Task: estimate the DFT-r2SCAN result for Al<sub>15</sub>ZrHfPa<sub>3</sub>Lu<sub>20</sub>C<sub>32</sub> (Cm).
Answer: energy above competing phases 34 meV/atom, cohesive energy 6.32 eV/atom and states at Fermi level 0.05 per eV per atom

Q: What does DFT-r2SCAN give for a (001)-oriented Zn<sub>9</sub>Ni<sub>3</sub>Zr surface (C2/m) (spin-restricted)?
A: The surface energy is 1.39 J/m2.